Q: What does DFT-HSE06 give for Co3MnF12 [P-1]?
A: The maximum local magnetic moment is 3.24 Bohr magnetons and the saturation magnetization is 0.00 T.

Q: What does DFT-r2SCAN give for Ba3Ti4F18 [R3] (remark: the magnetic order is undecided)?
A: The maximum local magnetic moment is 0.71 Bohr magnetons and the saturation magnetization is 0.13 T.

Q: What does DFT-r2SCAN give for CaMnO4 [I41/a]?
A: The maximum local magnetic moment is 0.81 Bohr magnetons, the saturation magnetization is 0.16 T, the unsigned degree of spin polarisation at E_F is 100 % and the energy gain of the FM state over the most stable alternative spin configuration is 4 meV per magnetic atom.

Task: estimate the DFT-PBE result for ordered Cs0.5K0.5VS2 [I-4].
Answer: maximum local magnetic moment 1.72 Bohr magnetons, saturation magnetization 0.20 T, unsigned degree of spin polarisation at E_F 100 % and energy gain of the FM state over the most stable alternative spin configuration 61 meV per magnetic atom

Q: What does DFT-r2SCAN give for UIrSi [Pnma]?
A: The maximum local magnetic moment is 1.88 Bohr magnetons and the unsigned degree of spin polarisation at E_F is 0.0 %.

Q: What does DFT-PBEsol give for UNiBi2 [P4/nmm]?
A: The maximum local magnetic moment is 1.96 Bohr magnetons, the saturation magnetization is 0.00 T, the unsigned degree of spin polarisation at E_F is 0.0 % and the energy gain of the FM state over the most stable alternative spin configuration is -43 meV per magnetic atom.

Task: estimate the r2SCAN+rVV10 result for ordered EuI1.5Br0.5 [Pmc21] (remark: the magnetic order is undecided).
Answer: maximum local magnetic moment 6.93 Bohr magnetons, saturation magnetization 0.79 T and energy gain of the FM state over the most stable alternative spin configuration 1 meV per magnetic atom

Q: What does r2SCAN+U+rVV10 give for cubic perovskite TlMnCl3?
A: The maximum local magnetic moment is 4.42 Bohr magnetons, the saturation magnetization is 0.00 T and the energy gain of the FM state over the most stable alternative spin configuration is -49 meV per magnetic atom.
Experiment gives TlMnCl3 (phase not stated) an ordered moment of 4.7 μB (for Mn, 77 K).

Task: estimate the DFT-r2SCAN result for Ru2O5 [C2/c].
Answer: maximum local magnetic moment 0.96 Bohr magnetons, saturation magnetization 0.00 T, unsigned degree of spin polarisation at E_F 0.0 % and energy gain of the FM state over the most stable alternative spin configuration -105 meV per magnetic atom

Q: What does DFT-r2SCAN give for RbLiMnO2 [P-4m2]?
A: The maximum local magnetic moment is 3.78 Bohr magnetons, the saturation magnetization is 0.00 T and the energy gain of the FM state over the most stable alternative spin configuration is -144 meV per magnetic atom.

Q: What does DFT-HSE06 give for SrCuF4 [I4/mcm]?
A: The maximum local magnetic moment is 0.81 Bohr magnetons, the saturation magnetization is 0.00 T and the energy gain of the FM state over the most stable alternative spin configuration is 0.0 meV per magnetic atom.

Q: What does DFT-r2SCAN give for TaMn2B4 [Immm]?
A: The maximum local magnetic moment is 2.35 Bohr magnetons, the saturation magnetization is 0.88 T, the unsigned degree of spin polarisation at E_F is 20 % and the energy gain of the FM state over the most stable alternative spin configuration is 61 meV per magnetic atom.

Q: What does DFT-r2SCAN give for ThMnGe [P4/nmm]?
A: The maximum local magnetic moment is 3.71 Bohr magnetons, the saturation magnetization is 0.00 T, the unsigned degree of spin polarisation at E_F is 0.0 % and the energy gain of the FM state over the most stable alternative spin configuration is -141 meV per magnetic atom.

Task: estimate the DFT-r2SCAN result for KNpIrH6 [P4/nmm].
Answer: maximum local magnetic moment 3.66 Bohr magnetons and unsigned degree of spin polarisation at E_F 38 %

Q: What does DFT-PBE give for LaMgCo4 [F-43m]?
A: The maximum local magnetic moment is 1.38 Bohr magnetons, the saturation magnetization is 0.61 T, the unsigned degree of spin polarisation at E_F is 86 % and the energy gain of the FM state over the most stable alternative spin configuration is 44 meV per magnetic atom.

Task: estimate the DFT-PBE result for Gd5Mn2O12 [C2/m].
Answer: maximum local magnetic moment 6.80 Bohr magnetons, saturation magnetization 1.20 T and unsigned degree of spin polarisation at E_F 100 %